Calculated properties

Crystal & Space group & Case & Method & Result \\
\hline
InAu2Sr5 & #140 & - & DFT (r2SCAN) & reflectance at 450 nm 63 %; reflectance at 550 nm 64 %; reflectance at 633 nm 59 %; reflectance at 650 nm 60 % \\
Chevrel-phase Mo6PrS8 & - & - & DFT (r2SCAN) & C11 130 GPa; C12 51.6 GPa; C13 62.1 GPa; C33 245 GPa; C44 52.5 GPa; C14 11.3 GPa \\
CoY2Sb & #11 & - & DFT (r2SCAN) & shear modulus G 41.1 GPa; Young's modulus of elasticity 104 GPa; Poisson's ratio 0.26; crystallographic density Dx 6.11 g/cm3; B 72.0 GPa; A^U 0.37 \\
GaAgSeS & #24 & - & DFT (r2SCAN) & C44 24.6 GPa; C55 11.5 GPa; C66 29.4 GPa \\
SnWNb6 & #200 & - & DFT (r2SCAN) & unscreened free-carrier plasma energy ħω_p 3.22 eV; lowest plasmon excitation energy 20.50 eV; quasi-static Q_LSPR (−ε1/ε2) at 633 nm 0.21; solar absorptance of an opaque sample 34 %; daylight transmission at 10 nm thickness 16 %; ⟨ε2^inter⟩ (800–2500 nm) 71 \\
Cd11Eu & #141 & 151Eu Mössbauer spectroscopy & DFT (r2SCAN) & Eu isomer shift δ (vs. EuF3) -13.1 mm/s; e²qQ for Eu -1.29 mm/s; Vzz(Eu) -1.03 ×10²¹ V/m²; EFG asymmetry parameter η at the Eu site 0.00 \\
CuPtFe2 & #139 & - & DFT (r2SCAN) & CIELAB lightness 83; colour parameter a* -1; yellowness (b*) 9; chroma (C*ab) 9 \\
HfFe5P3 & P21/m & - & DFT (r2SCAN) & orbital-resolved DOS at EF for Hf 5d (eV⁻¹ per Hf atom) 0.36; orbital-resolved DOS at EF for Fe 3d (eV⁻¹ per Fe atom) 0.55; orbital-resolved DOS at EF for P 3p (eV⁻¹ per P atom) 0.092 \\